Task: estimate the PBEsol result for anatase TiO2 with 4 V for Ti and 1 Ti vacancy in 12 formula units (lowest arrangement found, stress-free, space group P1, the ideal anatase cell's axes a ≤ b) (remark: not checked against measurements; includes local shifts around the defects).
Answer: mean Ti polar displacement along the a axis 0.009 Å, site-averaged Ti polar displacement δ_b 0.007 Å and mean polar displacement Δ_Ti along c 0.012 Å

Q: What does LDA give for Ca-doped Sr4Ti3O10 (Ruddlesden-Popper phase, 2 Sr replaced per 2 formula units) (lowest arrangement found, stress-free, space group Pc, the ideal Ruddlesden-Popper cell's axes a ≤ b) (remark: not checked against measurements; the Ruddlesden-Popper cell can't hold tilts that may lower it; includes local shifts around the defects)?
A: The mean Ti polar displacement along the a axis is 0.028 Å, the site-averaged Ti polar displacement δ_b is 0.028 Å and the mean polar displacement Δ_Ti along c is 0.005 Å.

Q: What does PBEsol give for rutile TiO2 with 1 In_Ti and 1 H_i per 16-f.u. cell (lowest-energy configuration found, relaxed to zero stress, space group P1, parent rutile axes with a ≤ b) (remark: not checked against measurements; the rutile cell can't hold a distortion that may lower it; undoped rutile TiO2 comes out much too soft; includes local shifts around the defects)?
A: The mean Ti polar displacement along the a axis is 0.023 Å, the site-averaged Ti polar displacement δ_b is 0.016 Å and the mean polar displacement Δ_Ti along c is 0.031 Å.

Task: estimate the PBEsol result for oxygen-deficient Sr-doped rutile TiO2 (1 Ti-site Sr and 1 O vacancy in 12 f.u.) (lowest-energy configuration found, relaxed to zero stress, space group P1, parent rutile axes with a ≤ b) (remark: not checked against measurements; the rutile cell is probably only metastable; the rutile cell is partly reconstructed; the rutile cell can't hold a distortion that may lower it; undoped rutile TiO2 comes out much too soft; includes local shifts around the defects).
Answer: mean Ti polar displacement along the a axis 0.224 Å, site-averaged Ti polar displacement δ_b 0.051 Å and mean polar displacement Δ_Ti along c 0.074 Å

Q: What does PBEsol give for perovskite CaTiO3 with 2 K for Ca and 1 O vacancy in 8 formula units (lowest arrangement found, stress-free, space group Pm, pseudocubic axes a ≤ b ≤ c) (remark: not checked against measurements; the perovskite cell's tilts and polarity may come from its cation order; includes local shifts around the defects)?
A: The mean Ti polar displacement along the a axis is 0.000 Å, the site-averaged Ti polar displacement δ_b is 0.017 Å and the mean polar displacement Δ_Ti along c is 0.083 Å.

Q: What does PBEsol give for rutile-structured TiO2 with Ti-site C substitution (1 in 16 f.u.) (stress-free, space group Cm, the ideal rutile cell's axes a ≤ b) (remark: not checked against measurements; undoped rutile TiO2 comes out much too soft; includes local shifts around the defects)?
A: The mean Ti polar displacement along the a axis is 0.008 Å, the site-averaged Ti polar displacement δ_b is 0.041 Å and the mean polar displacement Δ_Ti along c is 0.000 Å.

Task: estimate the PBEsol result for Ti-site co-substituted CaTiO3 perovskite (1 Zn + 2 Ta, 8-f.u. cell) (most stable configuration found, fully relaxed, P1 symmetry, pseudocubic a ≤ b ≤ c) (remark: not checked against measurements; includes local shifts around the defects).
Answer: mean Ti polar displacement along the a axis 0.026 Å, site-averaged Ti polar displacement δ_b 0.010 Å and mean polar displacement Δ_Ti along c 0.047 Å